formula	space group	functional	result
orthorhombic HfCuZn2	Cmcm	r²SCAN	zz component of the Hf electric-field-gradient tensor in its principal axis system 4.98 ×10²¹ V/m²; EFG asymmetry (Hf) 0.79; magnitude of C_Q(Hf) 405 MHz; maximum hafnium nuclear quadrupole resonance (NQR) frequency 81.1 MHz; zz component of the Cu electric-field-gradient tensor in its principal axis system 1.18 ×10²¹ V/m²; EFG asymmetry (Cu) 0.03
YBiO2F2	P-4m2	r²SCAN	B/G ratio 3.04; longitudinal speed of sound 5.11 km s⁻¹; transverse sound velocity 2.45 km s⁻¹; average sound speed v_avg 2.75 km s⁻¹; θ_D 339 K; theoretical minimum κ_L 0.96 W m-1 K-1
rhombohedral LiGeCl3	R3m	r2SCAN+rVV10	conduction-band density-of-states effective mass 2.6 m_e; effective density of states at the conduction band edge at 300 K 1.1e+20 per cm³; energy offset of the second conduction band from the first 0.55 eV; effective hole mass 4.4 m_e; hole density-of-states effective mass 12 m_e; N_v at 300 K 1e+21 per cm³
LaCu6P2	P4/mmm	r²SCAN	zz component of the La electric-field-gradient tensor in its principal axis system 0.90 ×10²¹ V/m²; EFG asymmetry (La) 0.00; magnitude of C_Q(La) 4.50 MHz; maximum lanthanum nuclear quadrupole resonance (NQR) frequency 0.965 MHz; zz component of the P electric-field-gradient tensor in its principal axis system 5.64 ×10²¹ V/m²; EFG asymmetry (P) 0.00
monoclinic Sc4PdPt5	C2/m	r²SCAN	average interband ε₂ between 800 and 2500 nm 39
trigonal MgAlIO6	P-31c	r²SCAN	m* of holes parallel to the (001) plane 14 m_e; hole effective mass along the c axis 3.8 m_e
hexagonal Ta4WS8	P6_3/mmc	r²SCAN	Bader volume averaged over W sites 14.2 Å3; Bader volume averaged over Ta sites 13.2 Å3; Bader volume averaged over S sites 21.0 Å3
triclinic C13H15CuN3O6S	P-1	r2SCAN+rVV10	mean atoms-in-molecules (AIM) charge on N -1.26 e; mean atoms-in-molecules (AIM) charge on H 0.22 e; mean atoms-in-molecules (AIM) charge on Cu 1.16 e; mean atoms-in-molecules (AIM) charge on C 0.30 e; mean atoms-in-molecules (AIM) charge on O -1.34 e; mean atoms-in-molecules (AIM) charge on S 3.37 e
hexagonal TaV2B6	P6/mmm	r²SCAN	enthalpy of formation -0.73 eV atom⁻¹
SmVO4	I41/amd	r²SCAN	B/G ratio 2.84; longitudinal speed of sound 6.14 km s⁻¹; transverse sound velocity 3.00 km s⁻¹; average sound speed v_avg 3.37 km s⁻¹; θ_D 417 K; theoretical minimum κ_L 1.2 W m-1 K-1
cubic Rb2NaScCl6	Fm-3m	r2SCAN+rVV10	calculated lowest direct bandgap 4.39 eV
rhombohedral MnIn2SnO6	R3	r2SCAN+U	magnitude of the Mn spin magnetic moment with spin-orbit coupling 4.20 μB
olivine-type Na2ZnCl4	-	r2SCAN shifted to the HSE06 gap	long-wavelength limit of the optical refractive index n_∞ 1.61; ion-clamped dielectric constant 2.59; RI at 589 nm 1.63; Δn(λ → ∞) 0.019; optical birefringence at 589 nm 0.020; Abbe number V_d 46
orthorhombic BaZn2(BO3)2	P2_12_12_1	r²SCAN	modulus of rigidity (G) 24.8 GPa; tensile modulus 67.1 GPa; ν 0.36; density 4.61 g/cc; bulk modulus under hydrostatic loading 73.3 GPa; universal anisotropy index A^U 1.6
tetragonal Ca5Zn4Ga	P4/mmm	r²SCAN	Ca–Ga nearest-neighbor distance 3.15 angstrom; Ca–Zn nearest-neighbor distance 3.15 angstrom
monoclinic KLiCrCl6	C2	r2SCAN+U+rVV10	Cr–Cl nearest-neighbor distance 2.29 angstrom; Li–Cl nearest-neighbor distance 2.47 angstrom; K–Cl nearest-neighbor distance 3.06 angstrom
orthorhombic Ca2AgGa	Amm2	r²SCAN	interband contribution to ε_2 at 3 eV 5.2; interband contribution to ε_2 at 5 eV 3.4
tetragonal CsRu2As2	I4/mmm	r²SCAN	C11 70.0 GPa; C12 29.7 GPa; C13 34.9 GPa; C33 53.1 GPa; C44 23.7 GPa; C66 52.7 GPa
tetragonal Mg2MnPd9	P4/mmm	r²SCAN	Mn–Pd nearest-neighbor distance 2.75 angstrom; nearest-neighbour spacing d(Pd–Pd) 2.75 angstrom; Mg–Pd nearest-neighbor distance 2.77 angstrom
Tutton salt Tl2Ni(SO4)2·6H2O	-	r2SCAN+U	magnitude of the Ni spin magnetic moment with spin-orbit coupling 1.73 μB; spin contribution to the total magnetic moment with SOC 2.00 μB per formula unit
hexagonal Hf3CoAl3Si2	P-62m	r²SCAN	modulus of rigidity (G) 84.6 GPa; tensile modulus 212 GPa; ν 0.25; density 8.45 g/cc; bulk modulus under hydrostatic loading 143 GPa; universal anisotropy index A^U 0.48
monoclinic FeGaCl6	Cm	r2SCAN+U+rVV10	VB1–VB2 splitting in the spin channel of the VBM 0.00 eV
tetragonal Rh4PtZn2Sn	P4/mmm	r²SCAN	reflectance (λ = 450 nm) 57 %; reflectance (λ = 550 nm) 60 %; reflectance (λ = 633 nm) 62 %; reflectance (λ = 650 nm) 63 %
CsAu(N3)4	C2/c	r2SCAN+SOC	valence-band spin splitting Δ_v 0.00 meV; VB spin-splitting coefficient α 0.00 eV Å; magnitude of the conduction-band spin splitting 0.00 meV; spin-splitting parameter α of the conduction band 0.00 eV Å